reaction TaH3(Cp)* → TaH3* + (Cp)* on Si-terminated TaSi2(10-12) by rev-vdW-DF2 (remark: a much lower path may exist; DFT didn't follow the whole path) => transition-state Ta–C bond length for the bond being broken 2.94 angstrom, transition-state imaginary-mode wavenumber with immobile slab atoms, sign dropped 86 cm-1, q_ads(TS), net Bader charge -0.84 e, ΔE_ZPE‡ for the forward reaction -0.08 eV
the reaction CH3N* → CH3* + N* on N/Ti-terminated TiN(100) by rev-vdW-DF2 (remark: this method missed its lab check) => transition-state energy relative to the adsorbed reactant 2.54 eV
HfO2 in Pca21, No. 29, Li_i center by HSE06 (remark: the carriers may be the host's own; a lower state may be missing; a further charge may be stable; this method missed its lab check) => single stable charge state of the dopant 1 e
tetragonal-phase (P4mm) PbTiO3(001) with IrO2-terminated SrIrO3(001) top and bottom contacts shorted together, 17 cation planes thick, ending in PbO, cubic perovskite SrIrO3 strained to fit the film, abrupt single-domain model, planes counted from the interface that the polarization points away from by r²SCAN+rVV10 (remark: not checked against measurements) => out-of-plane polar cation–anion displacement in cation layer 1 0.34 angstrom, out-of-plane polar cation–anion displacement in cation layer 2 0.26 angstrom, out-of-plane polar cation–anion displacement in cation layer 3 0.36 angstrom, out-of-plane polar cation–anion displacement in cation layer 4 0.28 angstrom, out-of-plane polar cation–anion displacement in cation layer 5 0.36 angstrom, out-of-plane polar cation–anion displacement in cation layer 6 0.28 angstrom
W in Im-3m, No. 229, randomly distributed Al_W substitutional defects, 3.0 per 100 lattice sites by r²SCAN on PBEsol geometries => approximate W share of the projected DOS at the Fermi level 100 %, approximate Al share of the projected DOS at the Fermi level 0.0 %
a-Si4O5N2, reaction Si-N + NH3 → Si-NH2 + H-N of one molecule with one Si-N bond, at one 1.71 Å bond picked as typical, with the attacked Si bonded to 4 N, and the leaving N to 3 Si at angles of 113° and 129° to the bond by r²SCAN+rVV10 (remark: barely checked against measurements; a learned potential made the glass; other bonds change too; probably about 0.2 eV too low, to judge by coupled cluster on molecules; the attacked bond doesn't fully break) => energy of the transition state with respect to the separated reactants (free molecule and glass) 2.13 eV
phenol adsorbed on α-cristobalite SiO2(101) with 4.9 single silanols per nm², coverage 0.61 per nm², intact by r²SCAN+rVV10 (remark: this method missed its lab check) => adsorption energy E_ads (negative = exothermic) -0.90 eV
GaN, Sb_Ga center, in its lowest form at each charge by DD-r²SCAN (remark: not checked against measurements) => P_min (q = +1, EF at VBM), lowest principal value of the elastic dipole tensor Pij (P > 0 for expansion) 9.1 eV, median eigenvalue of Pij for q = +1 and EF = Ev (positive = lattice expansion) 13.0 eV, elastic dipole tensor, max. principal value (q = +1, EF at VBM, > 0 for expansion) 14.3 eV